Computed values

GGA-PBEsol run on hexagonal Na3Sb (P63/mmc) (remark: without LO-TO splitting) finished: top optical phonon = 197 cm⁻¹
LDA run on NbIr2Al (P4/mmm, No. 123) (remark: without LO-TO splitting) finished: top optical phonon = 364 cm⁻¹
r²SCAN run on Ta3NbC4 (I4/mmm, No. 139) (remark: without LO-TO splitting) finished: top optical phonon = 619 cm⁻¹
r²SCAN run on AgSn (P-3m1), on the lattice of AgAl (remark: without LO-TO splitting) finished: top optical phonon = 256 cm⁻¹